Computed values

| formula | symmetry | case | theory | volume [Å³ per atom] |
|---|---|---|---|---|
| infinite-layer SrCuO2 | P4/mmm | - | DFT (PBE) | 13.7 |
| ZnHgSeTe | P3m1 | - | DFT (PBEsol) | 28.4 |
| NbW2 | Fmmm | - | DFT (PBE) | 16.7 |
| Ga3AlN4 | Cm | +2.4% uniaxial strain along [001] | PET-OMAD-S (machine-learned potential) | 11.3 |
| Li2TaNbO6 | Fm-3m | at 2.5 GPa | PET-OMAD-S (machine-learned potential) | 12.0 |
| HfSc3N4 | Pm-3m | uniaxial strain ε = +1.5% along [001] | MACE-MPA-0 (machine-learned potential) | 11.5 |
| RuIrGeSi | P4mm | - | DFT (PBE) | 13.8 |
| GeSi9C4 | Cm | - | DFT (PBEsol) | 14.0 |